Computed values

[DFT (PBEsol)] ordered PbZr0.5Ti0.5O3 (Pmm2), (001)-plane biaxial strain: +4.5%, cell clamped out of plane (remark: doubtful: the cells may differ in a second way, such as a distortion that only some of them made, so their differences needn't come from the stated change): mh* (harmonic average over directions) = 0.639 m_0, strain energy = 42.79 meV atom⁻¹
[LAK] ZrO2 (C2/m): mh* (harmonic average over directions) = 4.122 m_0
[DFT (PBE)] KTaO3 (Pm-3m), -1.5% uniaxial strain along [111] (remark: doubtful): mh* (harmonic average over directions) = 1.515 m_0
[DFT (PBEsol)] AgCs2F6Y (Fm-3m), at the lattice parameters of Cs2NaYF6 (remark: doubtful): mh* (harmonic average over directions) = 2.007 m_0
[DFT (PBE)] yttrium sesquioxide (Y2O3) (R-3c), biaxially strained by +0.75% in the (0001) plane (remark: doubtful): mh* (harmonic average over directions) = 2.207 m_0
[r2SCAN meta-GGA] C3Si2Sn (Imm2): mh* (harmonic average over directions) = 0.571 m_0
[DFT (PBE)] SrAl2ZrO6 (R32), at 12 GPa (remark: doubtful): mh* (harmonic average over directions) = 1.938 m_0
[DFT (PBEsol)] HgMnTe2 (Cm): mh* (harmonic average over directions) = 0.422 m_0, highest spin moment of any atom = 3.981 μB
[DFT (PBEsol)] ordered Sn0.25Ge0.75O2 (Cmmm), -3% uniaxial deformation along [001]: mh* (harmonic average over directions) = 1.428 m_0
[AM05] ordered BeTe0.5S0.5 (P-4m2): mh* (harmonic average over directions) = 0.319 m_0, Voigt–Reuss–Hill shear modulus = 51.72 GPa, Young's modulus (Voigt–Reuss–Hill average) = 126.9 GPa, elastic constant C11 = 156.7 GPa, elastic constant C12 = 24.94 GPa
[DFT (PBEsol)] CsKMgSe2 (P-4m2), at the lattice parameters of CsKMgTe2 (remark: doubtful): mh* (harmonic average over directions) = 1.870 m_0
[DFT (PBE)] AlAs2Ga2P (Imm2): mh* (harmonic average over directions) = 0.156 m_0, Voigt–Reuss–Hill shear modulus = 43.31 GPa, Young's modulus (Voigt–Reuss–Hill average) = 107.3 GPa, Poisson's ratio (Voigt–Reuss–Hill average) = 0.238, hardness (Vickers, empirical estimate) = 6.540 GPa